In the lab, HfO2 (phase not stated) shows an electron affinity of 2.7 eV. With DFT (LDA), we obtain for the (100) face of tetragonal hafnium dioxide (9.0 Å thin film) an E_vac − E_CBM of 2.50 eV. In the lab, GaSe (phase not stated) shows an ionisation energy of 5.4 eV. Calculations on a two-dimensional structure of delta-gallium(II) selenide (1L nanosheet) with HSE06@PBE yield a VBM depth below vacuum of 6.30 eV. With SevenNet-0 (machine-learned potential), we obtain for the (100) face of orthorhombic strontium hafnium oxide in Pnma (5.8 Å thin film) a specific surface energy of 1.03 J/m^2. With rev-vdW-DF2, we obtain for an As-for-S substitution (site 4 of 4) in WTaS4 in P-3m1 (As doping level: 4.17%) a mean density of states in a window of roughly ±0.4 eV centred on E_F of 0.355 states/eV per atom. Calculations on PbInPd6 in P4/mmm with DFT (LDA) yield a D_calc of 12.72 g/cc, an average nearest-neighbour interatomic distance of 2.784 Å, an average distance from In to its 12 nearest neighbors of 2.796 Å and an average distance from Pb to its 12 nearest neighbors of 2.822 Å. Calculations on the (11-20) face of Si3Ge2Sn in P3m1 (H-capped slab of thickness 6.0 Å) with DFT (PBE) (remark: doubtful: it includes the strain energy of another functional's geometry) yield a surface energy referenced to the bulk and molecular H2 of 0.190 J/m^2. With DFT (PBEsol), we obtain for the (10-11) face of trigonal tellurium in P3_121 (9.5 Å thin film) a specific surface energy of 0.29 J/m^2. Calculations on a neutral H interstitial in Ti5SiN8 in I-4 (28-atom cell) with revPBE (remark: doubtful) yield a net μ_spin per cell of 0.007 Bohr magnetons and a largest single-site spin moment (m_max) of 0.001 Bohr magnetons. With PW91, we obtain for V2TaTiO8 in P2/m a mean density of states in a window of roughly ±0.4 eV centred on E_F of 0.475 states/eV per atom, a spin polarisation near the Fermi level of 93.65 % and a largest single-site spin moment (m_max) of 1.310 Bohr magnetons. Calculations on Hf substituting for Si in CsCl-type SiRu in Pm-3m (1 in 16) with MACE-MPA-0 (machine-learned potential) yield a substitutional energy of -0.68 eV. Calculations on the (100) face of Ti2CaSrO6 in I-42m (10.9 Å thin film) with PBE0 yield an E_vac − E_CBM of 2.75 eV. Calculations on ZrHf2S4Te2 in C2/m with r2SCAN+D3(BJ) yield a cell volume per atom of 26.2 Å³ per atom. In the lab, BaSe (cubic, Fm-3m) shows an electron affinity of 0.95 eV (298 K). Calculations on the (110) face of rock-salt barium monoselenide in Fm-3m (13.9 Å thin film) with HSE06@PBE yield an E_vac − E_CBM of 1.93 eV. With DFT (PBEsol), we obtain for SnSiGe2O8 in C2 an electron effective mass m* of 0.53 m_0. With rVV10, we obtain for a two-dimensional structure of SnNbS3Se in Cm (number of layers: 2) a VBM depth below vacuum of 5.76 eV. With DFT (LDA), we obtain for Sn3SiC4 in P3m1 a cell volume per atom of 14.3 Å³ per atom. Measurements on EuO (Fm-3m) find an ordered moment of 6.9 μB (rock salt, for Eu). Calculations on rock-salt europium(II) oxide with DFT (r2SCAN) yield a largest single-site spin moment (m_max) of 6.606 Bohr magnetons. With DFT (PBEsol), we obtain for Sn3GeO8 in C2/m a lattice parameter a of 9.311 Å, a b of 6.269 Å and a lattice parameter c of 4.708 Å. Calculations on the (0001) face of Fe3Re in P6_3/mmc (6.0 Å thin film) with DFT (PBEsol) (remark: doubtful) yield an average nearest-neighbour interatomic distance of 2.405 Å, a film thickness (nucleus to nucleus) of 3.864 Å and a shortest interatomic distance d_min of 2.397 Å. With HSE06@PBE, we obtain for a two-dimensional structure of CaAsTe3 in R-3 (1L nanosheet) a theoretical band gap of 1.41 eV. With DFT (r2SCAN), we obtain for the (001) surface of Mo2CoS4 in C2/m (16.1 Å film) a mean density of states in a window of roughly ±0.2 eV centred on E_F of 0.541 states/eV per atom. Calculations on the (010) face of GaAl3P4 in Cm (5.8 Å thin film) with PBE+D3(BJ) yield a VBM depth below vacuum of 5.65 eV. Calculations on zirconium disilicide (ZrSi2) in Cmcm with DFT (r2SCAN) yield a mean density of states in a window of roughly ±0.2 eV centred on E_F of 0.214 states/eV per atom. Calculations on the (100) face of Al3Sb2P in Cmc2_1 (12.5 Å thin film) with MACE-MPA-0 (machine-learned potential) yield a specific surface energy of 0.46 J/m^2.